Ru(EtCp)(dmpd) adsorbed on Ru(0001) precovered with 3.8 NH per nm², 1.59 nm² cell, dmpd: 2,4-dimethylpentadienyl; rev-vdW-DF2 (remark: this method missed its lab check on clean surfaces); adsorption energy (negative if bound): -0.91 eV; change in adsorption energy from the clean surface (positive if weaker): 0.59 eV